DFT results

Cs2RbVTe3Se in Pmn21, temperature: 300 | Boltzmann equation in r2SCAN+rVV10 | r2SCAN BTE lattice thermal conductivity at 300 K, averaged over x, y and z: 0.20 W m-1 K-1 | lattice thermal conductivity along the least conductive direction at 300 K (BTE, r2SCAN): 0.20 W m-1 K-1 | κ_ph anisotropy ratio (max/min, 300 K, r2SCAN-BTE): 1.05 | average frequency-normalised phonon broadening at 300 K from r2SCAN including dispersion interactions: 6.2 % | proportion of κ_lat due to interband phonon tunnelling at 300 K (r2SCAN with vdW interactions): 54 %
Pb4Sn2NbAsO13 in C2 | r2SCANh | E_form: -1.75 eV/atom
Cu2ZnO4 in I41/a | r2SCAN+U | net magnetization: 0.00 μ_B/atom
LiTaO2 in P63/mmc | r²SCAN | E_form: -2.59 eV/atom